formula	system	functional	remark	initial-state contribution to the Hf 4f XPS binding-energy shift from the pristine crystal, averaged over 2 atoms 2.9 Å from the defect centre [eV]	initial-state Hf 4f core-level binding energy shift relative to the pristine crystal for an atom 3.1 Å from the defect center [eV]	initial-state Hf 4f core-level binding energy shift relative to the pristine crystal for an atom 3.8 Å from the defect center [eV]	initial-state Hf 4f core-level binding-energy shift relative to the perfect crystal (single atom 3.9 Å from the defect center, lower value of the 2 inequivalent sites at that distance) [eV]	Hf 4f BE(defective) − BE(pristine), initial state only, single atom, higher-valued of 2 kinds of site at 3.9 Å from the defect centre [eV]	initial-state Hf 4f core-level binding energy shift relative to the pristine crystal for an atom 4.1 Å from the defect center [eV]
monoclinic HfO2	substitutional F on the O site neighboring substitutional Si on the Hf site, O site (4 × Hf, 2.14–2.25 Å), q = -1	r²SCAN	such values missed their lab check, which had only other elements; the frozen core may make Hf's shifts 10 to 20% too large	-0.07	-0.11	-0.39	-0.33	-0.13	-0.36